Simulation summary

compound	space group	method	result
pyrochlore Hg2Nb2O7	-	r²SCAN, harmonic	lowest optical phonon at Γ (negative if imaginary) by r2SCAN -108 cm⁻¹; highest phonon at Γ without the LO shift by r2SCAN 872 cm⁻¹; lowest phonon among the waves that double the cell (negative if imaginary) by r2SCAN -76 cm⁻¹; most imaginary phonon (negative, or 0 if there is none) by r2SCAN -108 cm⁻¹; top of the phonon spectrum by r2SCAN 884 cm⁻¹
HfGeO4	I41/a	DFT (PBEsol)	net magnetic moment 0.00 μB/atom